PET-MAD-S 1.6+D3(BJ) (machine-learned potential) run on SnIn2MgAs4 (I-42m), Ca substitutional on Mg (CaMg), on 1 of 4 sublattice sites finished: substitutional energy = -0.3 eV
r2SCAN meta-GGA run on MoHfN2 (P-6m2), (11-20)-oriented surface, d_slab = 8.8 Å finished: electron work function = 4.1 eV
r²SCAN+rVV10 run on PtLa2N2 (I4/mmm), P substitutional on N (PN), on 1 of 10 sublattice sites finished: calculated energy gap between occupied and unoccupied states = 0.000 eV
r²SCANh run on Ga3PAsSb (Pmn21), neutral As on the P site (AsP), 24-atom supercell finished: calculated maximum gap around the Fermi energy = 0.986 eV, calculated energy gap between occupied and unoccupied states = 0.986 eV
DFT (PBEsol) run on Rh3ZrGe2 (P63/mmc) finished: min. optical phonon freq. at Γ (imag. as negative) = 65.18 cm⁻¹
r2SCAN meta-GGA run on InBa2O3Cl (P4/nmm) finished: unit cell dimension a = 4.238 angstrom, c = 15.07 angstrom, ρ_calc = 5.804 g/cm^3, mean nearest-neighbour distance = 2.421 angstrom, shortest interatomic contact = 2.090 angstrom
r²SCAN+rVV10 run on NiNa2KO2 (I4/mmm), neutral Na vacancy (VNa), 30-atom supercell (remark: doubtful: the average over energy may be far from the value at the Fermi level itself, and can even change the other way) finished: mean density of states in a window of roughly ±0.4 eV centred on E_F = 0.277 states/eV per atom, spin polarization ratio near the Fermi energy = -98.99 %
r2SCAN meta-GGA run on Ru6TaTi (P4/mmm) finished: mean density of states in a window of roughly ±0.4 eV centred on E_F = 1.096 states/eV per atom
r2SCAN meta-GGA run on Hf2ZnIn (P4/mmm) finished: unit cell dimension a = 3.067 angstrom, c = 8.288 angstrom, ρ_calc = 11.44 g/cm^3, mean nearest-neighbour distance = 2.920 angstrom, shortest interatomic contact = 2.871 angstrom
r2SCAN meta-GGA run on Ba2ThCu2Se5 (C2/m) finished: unit cell dimension a = 14.18 angstrom, length of lattice vector b = 4.281 angstrom, c = 9.806 angstrom
HSE06 hybrid DFT run on Mn6N (C2/m), neutral N vacancy (VN), 28-atom supercell finished: mean density of states in a window of roughly ±0.4 eV centred on E_F = 0.763 states/eV per atom
DFT (PBEsol) run on tetragonal manganese mononitride finished: mean density of states in a window of roughly ±0.4 eV centred on E_F = 0.543 states/eV per atom, maximum site-projected spin moment = 2.760 μB [measured: MnN (θ, tetragonally distorted rocksalt, I4/mmm): ordered moment = 3.3 μB (for Mn, 298 K, neutron powder diffraction)]
CAM-B3LYP run on hexagonal tungstic oxide (P6/mmm), Pt substitutional on W (PtW), 11.1% Pt doping (remark: doubtful: the run may have ended in a false, metastable or unconverged electronic or spin state) finished: calculated maximum gap around the Fermi energy = 0.845 eV, calculated energy gap between occupied and unoccupied states = 0.000 eV, maximum site-projected spin moment = 0.593 μB [measured: WO3 (hexagonal, P6/mmm): optical gap = 3.17 eV (nanostructure, hydrothermal nanosheet film grown with 20% ethanol, UV-Vis Tauc plot)]
PBEsol+DMFT run on Cu3Au-type Pt3Ti finished: largest long-lived d-shell local moment in the paramagnetic state = 0.116 μB, largest instantaneous d-electron local moment = 1.554 μB
r2SCAN meta-GGA run on Ga4Ag3PdSrBa (I212121) finished: mean density of states in a window of roughly ±0.4 eV centred on E_F = 0.506 states/eV per atom
DFT (PBEsol) run on AgNi2IrO6 (R3), F substitutional on O (FO) (4-fold site), on 1 of 24 sublattice sites (remark: doubtful) finished: unit cell dimension a = 5.082 angstrom, c = 14.06 angstrom, average distance from the dopant site to its 4 nearest neighbors = 2.192 angstrom, ΔV/V (per-atom volumes) = 1.573 %